Simulation summary

wurtzite AlN, zinc on the aluminum site adjacent to zinc on the aluminum site, charge +1, spin 3/2, about Cs symmetry, nucleus: Al with 4 N at 1.87 to 1.91 Å, 1.91 Å from the atom with the most spin, mean of 2 alike, the higher in isotropic coupling's size of 2 such; PBEsol on HSE06 geometries (remark: the isotropic part lacks core polarization); ²⁷Al Fermi contact coupling A_iso -5.55 MHz; ²⁷Al dipolar hyperfine coupling b (A∥ = a_iso + 2b) 0.27 MHz